Calculations on BaPbGa2Al2Se8 [No. 89] with PET-MAD-S 1.6 (machine-learned potential) yield a formation energy from the elements of -1.11 eV per atom.